Calculations on face-centered cubic K with DFT (r2SCAN) yield a cell length a of 6.748 angstrom.

Calculations on I41/amd TiO2 (anatase) as a freestanding (100) slab 8 cation layers thick (2×1 surface unit cell, area 72 Å², HF adsorbed on both sides, 7 on each) with r2SCAN+rVV10 (remark: not checked against measurements) yield a mean Bader charge of F bound to no cations (at the surface) of -0.77 e, a mean cation–fluorine bond length for 1-fold coordinated surface fluorine of 1.83 angstrom, an average net Bader charge of F with 1 cation neighbor at the surface of -0.67 e, a ⟨M–F⟩ bond length of 2-coordinated surface F atoms of 2.00 angstrom, an avg. Bader charge of surface F (CN = 2) of -0.72 e and a mean Bader charge of surface FH species with no bonded cation neighbors of -0.02 e.

Calculations on a C atom (in C4H11OSi; bonded to 2 H, O and C) of the adsorbed product of the step O-H* + SiMe3(OEt) → O-SiMe2(OEt)* + CH4 on amorphous SiO2 bearing 4.1 OH groups per square nanometer (adsorbed at an areal density of 0.69/nm²) with r2SCAN+rVV10 (remark: one small patch, and a learned potential made the glass; the surface is metastable, as it has a lower form; the product may have lower forms) yield a carbon–hydrogen bond length of 1.09 angstrom, a carbon–oxygen bond length of 1.44 angstrom, a d(C–C) of 1.51 angstrom and a z − z(top heavy atom of the adsorbate-free surface) of -0.5 angstrom.

With DFT (r2SCAN), we obtain for vacancy-assisted Cu migration in hexagonal V2AlC (P6_3/mmc, #194) (substitutional on the Al site, paired with V_Al) a magnetic moment of Cu at the transition state of 0.0 μB, a relaxation volume at the saddle point of 0.0 Å3, a shortest Cu–V separation in the transition-state geometry of 2.70 angstrom and a shortest Cu–Al separation in the transition-state geometry of 2.74 angstrom.

With rev-vdW-DF2 on r2SCAN+rVV10 geometries, we obtain for one Al atom on free-standing graphene with a six-atom hole (one ring) whose 6 rim atoms are replaced by N (remark: the same calculation in r2SCAN+rVV10 missed its lab check) an E_ads at the most favorable site, referenced to the isolated atom, positive for binding of 4.22 eV and an energy of the lowest-energy site referenced to the adatom on the pristine sheet of -3.07 eV.

With HSE06 ΔSCF on r2SCAN geometries, we obtain for the S-S pair (SO–SO) in wurtzite ZnO (P6_3mc, #186) (charge +2, atom: S with 1 S at 2.16 Å and 4 Zn at 2.33 to 2.74 Å, part of the defect) (remark: such values missed their lab check, which had only other elements) a ΔE_B(S 2p) relative to S_O (q = 0) of 2.71 eV.

With transition-state theory on HSE06-D3(BJ)//r2SCAN+rVV10, we obtain for the reaction [C2H3O2]* + MoCl5 → Cl* + [C2H3O2]MoCl4* at a full inhibitor layer of acetic acid (bound by AcOH + OH* → C2H3O2* + H2O; 3.9 per nm²) on amorphous Ta2O5 surface bearing 4.7 OH groups per nm² (in-plane cell area 1.27 nm², pressure of the gas 10 Pa) (remark: not checked against measurements; from a constrained structure, not a true saddle; one patch of a glass that a learned potential made; the slab has a lower form; with estimated vibrations) an Arrhenius activation energy of the reaction from the adsorbed state at 400 °C of 0.57 eV, a log10 of the rate constant from the adsorbed state in s⁻¹ at 400 °C of 9.0 and a base-10 logarithm of the per-site forward rate in s⁻¹ at 400 °C, assuming no reverse reaction of 4.1.

Calculations on the gas-phase reaction MoCl5 + SiH3OSiOSiH3 → Mo(SiCl(OSiH3)2)Cl4 (second reactant: a molecular model of a twofold Si, which is a silylene; surface modeled: silica) with ωB97X-D3(BJ) yield a d(Mo-Cl) for the reacting bond of reactant 1 of 2.28 angstrom, a Mayer bond order of the reacting Mo-Cl bond in the first reactant of 1.13 and a Hirshfeld partial charge on the Mo atom of the first reactant of 0.65 e.

Calculations on the N_O defect in a-In-Zn-O (In/Zn = 1/2) (O site originally coordinated by four Zn atoms at 1.88, 1.92, 1.94 and 2.12 Å) with hybrid DFT (HSE06) (remark: a learned potential made the glass; not checked against measurements, and a related check on crystals missed; one site in one model) yield an O vacancy filling energy relative to ½N2 (q = 0 empty, q = -1 filled, E_F at the CBM, negative if exothermic) of 1.08 eV and an O vacancy filling energy relative to ½N2 (q = +2 empty, q = -1 filled, E_F at the CBM, negative if exothermic) of 1.87 eV.

Calculations on (cyclopentadienyl)tris(dimethylamido)hafnium adsorbed on a full inhibitor layer of benzaldehyde (bound by benzaldehyde → C7H5O* + ½ H2; 2.0 per nm²), less one molecule per cell, on pristine W(110) (lateral cell area: 1.48 nm²) with r2SCAN+rVV10 (remark: not checked against measurements) yield an adsorption energy for molecular (undissociated) adsorption, negative if favorable of -2.37 eV.

With B3LYP-D4/C-PCM, we obtain for the first transition state in the aqueous cleavage of the Si-Ge bond of Si(GeH3)(OH)2-GeH3 (a cluster model of SiGe) by OH⁻ (3 further explicit waters, etchant at 1 mol/L, associative path; at this point: Si-O forms) a Si–Ge(leaving group) distance of 2.394 angstrom, an absolute value of the imaginary frequency of 154 1/cm, an interatomic distance r(Si-O) for the developing bond of 2.457 angstrom and an angle between the forming bond and the leaving-group bond of 78 degrees.

Calculations on [AsO2(C2H3O2)(OH)]⁻ in aqueous solution (distorted tetrahedral, singlet, ligand bound by 1 carboxyl O; ligand, in any protonation state: acetate) with ωB97M-V/SMD//B3LYP-D4 with no outer waters yield an As IAO atomic charge of 2.10 e, an intrinsic atomic orbital charge on the acetate ligand of -0.53 e, an IAO atomic charge averaged over the oxo O atoms of -1.07 e, an IAO charge on the hydroxide ligand of -0.43 e and a most positive H atomic charge (IAO) of 0.424 e.

Calculations on the aqueous species HNCS (singlet, protonated at N; ligand, in any protonation state: thiocyanate) with ωB97M-V/SMD//B3LYP-D4 with no outer waters yield an IAO partial charge of the most negatively charged donor atom of -0.50 e and a most positive H atomic charge (IAO) of 0.388 e.

Calculations on the gas-phase reaction [IrCl(PF3)2]2 → 2 IrCl(PF3)2 with ωB97M-V//PBE0-D3(BJ) (remark: not checked against measurements) yield an enthalpy change of dissociation at 298 K of 223.2 kJ mol⁻¹, a G(products) − G(reactants) at 298 K and 1 bar of 164 kJ mol⁻¹, a G(products) − G(reactants) at 500 K and 1 bar of 122 kJ mol⁻¹ and a G(products) − G(reactants) at 700 K and 1 bar of 80 kJ mol⁻¹.

Calculations on an isolated neutral Fe–Ta atom pair (screened-to-unscreened ratio of the internuclear potential, for the lowest state found) with scalar-relativistic r2SCAN (remark: not checked against measurements) yield a screening function χ at an internuclear separation of 0.3 Å of 0.114, a screening function χ at an internuclear separation of 0.35 Å of 0.0882, a screening function χ at an internuclear separation of 0.4 Å of 0.0681, a screening function χ at an internuclear separation of 0.45 Å of 0.0531, a screening function χ at an internuclear separation of 0.5 Å of 0.0421 and a screening function χ at an internuclear separation of 0.6 Å of 0.0271.

With PBE0-D3(BJ)/SMD//B3LYP-D4, we obtain for HF2⁻-induced splitting of Si(OH)3-OSiH3 (SiO2 model cluster) at its Si–O bond under aqueous conditions (associative pathway, 4 additional explicit waters, etchant concentration 1 mol/L) (remark: this method missed its lab check) a ΔG of the reactant complex vs. separated reactants (25 °C) of 3.9 kJ mol⁻¹, a free energy of TS1 (Si–F formation with H transfer) relative to the isolated reactants at 25 °C of 52.0 kJ mol⁻¹, a ΔG(INT) vs. separated reactants (adduct, 25 °C) of 30.0 kJ mol⁻¹, a ΔG‡ of the second TS (Si–O scission with H transfer, 25 °C) measured from the separated reactants of 52.3 kJ mol⁻¹ and a ΔG(separated reactants → product complex) at 25 °C of 3.7 kJ mol⁻¹.

Calculations on an O atom (bonded to 1 In and 2 Ga; 3.60 Å from the defect) at interstitial H (charge +1; as a hydroxyl; nearest metals Ga at 2.5 Å, In at 2.6 Å, In at 2.6 Å, Zn at 2.8 Å and In at 2.9 Å) in amorphous In-Ga-Zn-O (In:Ga:Zn = 2:1:1) with DFT (r2SCAN) (remark: not checked against measurements; a learned potential made the glass; without the cell's charged background, about 0.2 eV higher per unit of positive charge; with the core hole its sign may differ) yield an initial-state O 1s core-level shift (CLS) from the mean O binding energy in the defect-free film of 0.40 eV and a defect-induced initial-state shift in the O 1s binding energy of the same atom of 0.11 eV.

With PBEsol on r2SCAN+rVV10 geometries, we obtain for a freestanding HfO2 membrane with (001) faces and 6 cation layers, derived from the polar oIII polymorph (Pca2_1) (polar axis ∥ c, 1×2 cell (52 Å²), per cell: 2 OH⁻ added on the (+) face, as many H⁺ on the (−) face, 2 mid-film Hf replaced by Dy, 1 O vacancy) (remark: not checked against measurements; the doped film is only metastable; sensitive to the arrangement of H; its sign can depend on which middle layer the dopants took) a change in vacuum-level offset upon doping (positive-polarization face minus negative-polarization face) of -1.38 eV.

With ωB97M-V//ωB97X-D3(BJ), we obtain for the gas-phase dissociation Ru(allyl)Br(CO)3 → Ru(allyl)(CO)3 + Br (remark: not checked against measurements) a ΔE_diss(0 K) of 2.96 eV.

With PBE0-D3(BJ), we obtain for gaseous YMeCl2 an Y-C bond distance, center to ligand of 2.310 angstrom, an Y-Cl bond distance, center to ligand of 2.452 angstrom, an intrinsic atomic orbital (IAO) charge of the central Y atom of 1.38 e and an atoms-in-molecules (AIM) charge of the central Y atom of 2.12 e.

Calculations on an O atom (bonded to 1 In and 3 Zn; 3.02 Å from the defect) at an O vacancy holding one H (charge +1; as H on metal; the missing O was bonded to 4 Zn; nearest metals Zn at 2.1 Å, Zn at 2.3 Å, Zn at 2.4 Å, Zn at 2.6 Å and Zn at 3.3 Å) in amorphous In-Ga-Zn oxide (In:Ga:Zn = 1:1:4) with DFT (r2SCAN) (remark: such values missed their lab check; a learned potential made the glass; includes a lasting rearrangement of the glass) yield a ¹⁷O NMR quadrupolar coupling parameter C_Q of 2.28 MHz and a η_Q of 0.63.

Calculations on the reaction AlH2(Cp)* → AlH2* + (Cp)* on Al-terminated Al3Ti(110) with RPBE//rev-vdW-DF2 (remark: the saddle is mainly another motion than the bond's breaking) yield an activation energy from the adsorbed reactant of 0.77 eV and an E_TS relative to the gas-phase reactant of -0.56 eV.

Calculations on the reaction Ga(CH3)2* → GaCH3* + CH3* (decomposition of an adsorbed fragment; the group's CH3 moves to a surface Ga atom that is bonded to its site, and its Ga atom bonds to a surface As atom that is two bonds from its site) at two bonded surface atoms (Ga-CH3 and As-Ga(CH3)2) on otherwise clean GaAs(110) (1.35 nm² cell) with HSE06-D3(BJ)//r2SCAN+rVV10 (remark: not checked against measurements) yield a reaction energy of 0.25 eV.

Calculations on a free-standing (110) film of 8 cation layers cut from monoclinic (P21/c) HfO2 (at -3% biaxial strain, bare) with r2SCAN+rVV10 (remark: not checked against measurements; the k-mesh can miss a band edge) yield an electron affinity E_vac − E_C (bulk E_C, avg. of both faces) of 1.45 eV.